Calculated properties

Q: What does ωB97M-V/SMD//B3LYP-D4 give for the aqueous cleavage of the Hf-O bond of Hf(OH)3-OY(OH)2(H2O) (a cluster model of doped or mixed HfO2) by HF with H3O⁺ (route starting with metal binding of the new group, in 1 M pre-associated etchant with 3 extra explicit solvent waters) (remark: this method missed its lab check; includes the metal's uptake of water; the metal may hold too few waters; forms with a further bridge, which can be much lower, were left out)?
A: The Eel(product complex) − Eel(separated reactants) is -277.2 kJ/mol.

Q: What does CCSD(T)//ωB97X-D3(BJ) give for the gas-phase ion-pair formation e⁻ + TiCl3(OSiH3) → TiCl2(OSiH3)⁺ + Cl⁻ + e⁻ (remark: not checked against measurements; some of this molecule's thresholds have a large triples correction)?
A: The thermochemical onset at 0 K is 8.77 eV.

Q: What does ωB97M-V//r2SCAN+rVV10 with a CCSD(T) cluster correction give for the reaction Si-H* + SiMe3(NMe2) → Si-SiMe3* + HNMe2 (ligand exchange on a hydrogen-ended surface) on H-capped Si(111) surface, one H per top-layer Si atom (A = 1.15 nm² per surface cell) (remark: not checked against measurements)?
A: The activation energy with respect to the adsorbed reactant is 1.51 eV, the ETS − E(separated reactants) is 1.06 eV, the Eb,rev referenced to the adsorbed products is 1.31 eV and the overall energy barrier including desorption (largest rise from any state to a later one) is 1.51 eV.

Task: estimate the HSE06 ΔSCF result for an O atom (bonded to 4 Hf at 2.11 to 2.33 Å; 1.9 Å into the amorphous HfO2 from the SiO2/HfO2 interface nearest the channel's upper face) in a stack of HfO2/SiO2 bilayer on (001) silicon (remark: atoms' shifts narrowly missed their lab check; one small model of the interface; includes this model's interface dipole).
Answer: O 1s core-level shift relative to the mean binding energy inside the amorphous SiO2 on the channel's top face -1.14 eV

Q: What does RPBE-D3//r2SCAN+rVV10 give for Hf(NMe2)4 adsorbed on bare β-Si3N4(0001) (molecular adsorbate, areal density 0.67 nm⁻²) (remark: not checked against measurements; partly dissociated, with a bond stretched by over 18%; the surface is metastable, as it has a lower form)?
A: The adsorbate binding energy Eb (more negative = stronger binding) is -7.41 eV.

Task: estimate the r2SCAN+rVV10 result for H2 adsorbed on a full inhibitor layer of butanethiol (bound by BuSH + OH* → C4H9S* + H2O; 2.7 per nm²) on amorphous TiO2 with 4.1 OH per nm² (1.46 nm² cell) (remark: this method missed its lab check on layers' densities and losses; one patch of a glass that a learned potential made).
Answer: molecular adsorption energy, E(surface + molecule) − E(surface) − E(molecule) -0.10 eV

Q: What does r2SCAN+rVV10 give for a free-standing (101) film of 5 cation layers cut from tetragonal (P42/nmc) Hf0.5Zr0.5O2 (indexed on a 3.6 × 3.6 × 5.2 Å cell, Hf and Zr in alternate planes, with 1 × (O replaced by 2 F) on each face per 45 Å² cell) (remark: not checked against measurements)?
A: The mean bond length of F bound to 1 cation (at the face with the lower vacuum level) is 1.90 Å, the mean Bader charge of F bound to 1 cation (at the face with the lower vacuum level) is -0.69 e, the mean cation–F bond length for 2-coordinate F on the lower-vacuum-level side is 2.22 Å, the avg. F Bader charge (bound to 2 cations, lower-E_vac face) is -0.78 e, the mean cation–O bond length for 3-coordinate O on the lower-vacuum-level side is 2.16 Å and the avg. O Bader charge (bound to 3 cations, lower-E_vac face) is -1.32 e.

Task: estimate the r2SCAN on HSE06 geometries result for a defect pair of Zr on the Si site and a Si vacancy in α-quartz SiO2 (P3221, No. 154) (charge -1, spin 1/2, about C1 symmetry, nucleus: O with 1 O at 1.32 Å and 1 Si at 1.71 Å, 1.32 Å from the atom with the most spin).
Answer: eQV_zz/h at the ¹⁷O nucleus -13.6 MHz and N↑ − N↓ in the atom's Voronoi cell 0.303 electrons

Task: estimate the rev-vdW-DF2 result for an ordered monolayer of the carboxylic acid C13H23F3O2 (R-COOH → RCOO* + ½ H2, R = 12,12,12-trifluorododecyl) on (110) face of bare molybdenum (molecular coverage 4.09 nm⁻², 2 per periodic cell) (remark: this kind of calculation missed its lab check; a carboxylate has bent over, and binds through its carbon too).
Answer: d_SAM (top uncoated-surface atom to top adsorbate atom, excl. H) 14.2 Å

Q: What does rev-vdW-DF2//r2SCAN+rVV10 give for HCl/SrO-terminated tetragonal SrTiO3(001) (clean) (coverage 0.83 per nm², reacted: split into Cl (on Sr) and H (on O), 1 Cl-H bond opened) (remark: not checked against measurements; the real surface's reconstruction is left out; other products may be lower)?
A: The reaction energy for chemisorption from the gas, with reaction at the surface (negative = exothermic) is -2.48 eV.

Task: estimate the r²SCAN result for wurtzite AlN ((0001) film at +1% biaxial strain) (remark: not checked against measurements).
Answer: ε11^S (static, ⊥ c) 7.94 and c-axis static dielectric constant, strain-clamped 9.35

Task: estimate the scalar-relativistic r2SCAN result for the Ru–Sn pair (neutral atoms, isolated) (minimum-energy electronic state among those found).
Answer: excitation energy from the lowest to the next electron configuration found at 1.2 Å 0.07 eV, excitation energy from the lowest to the next electron configuration found at 1.3 Å 0.46 eV, excitation energy from the lowest to the next electron configuration found at 1.4 Å 0.54 eV, excitation energy from the lowest to the next electron configuration found at 1.5 Å 0.33 eV, excitation energy from the lowest to the next electron configuration found at 1.6 Å 0.04 eV and excitation energy from the lowest to the next electron configuration found at 1.8 Å 0.22 eV

Q: What does transition-state theory on optB88-vdW//r2SCAN+rVV10 give for the reaction ZrCp(NMe2)3 → Zr(C5H5)(NMe2)2* + NMe2* (ZrCp(NMe2)3 = (cyclopentadienyl)tris(dimethylamido)zirconium) on bare W(110) (1.13 nm² cell, gas at 10 Pa) (remark: r2SCAN+rVV10 missed its lab check on sticking probabilities; crowded by its periodic images; the adsorbed molecule has a nearly broken bond; with estimated vibrations)?
A: The log10[k(250 °C)/s⁻¹] for the adsorbed precursor state reacting is 2.5.

Q: What does rev-vdW-DF2 give for In_Al in Al3Sc(111) (top surface layer, Al/Sc-terminated) (remark: this method missed its lab check on pure metals)?
A: The formation energy of substitutional In at the Al site relative to InH3(g) − 3/2 H2(g) and Al(s) is -2.29 eV and the seg. energy (ref. like site at depth 4.9 Å, negative favors this site) is -0.59 eV.

Task: estimate the RPBE result for a 2-atom Ti cluster on Ru(0001), with a full layer of H in fcc hollows (lowest energy found, reactions with the surface allowed) (remark: the same calculation in r2SCAN+rVV10 missed its lab check; it reacts with the surface, and a lower structure may well be missing).
Answer: energy per atom to break the cluster up completely into isolated adatoms on the surface 0.44 eV, energy per metal atom referenced to the bulk phase of the metal -0.30 eV and per-atom atomisation energy of the adsorbed cluster into gas-phase atoms, leaving the clean slab 5.12 eV

Q: What does ωB97M-V//PBE0-D3(BJ) give for the gas-phase reaction HfCpCl3 → HfCl3 + Cp (remark: not checked against measurements)?
A: The enthalpy change for the reaction at 298 K is 436.1 kJ/mol.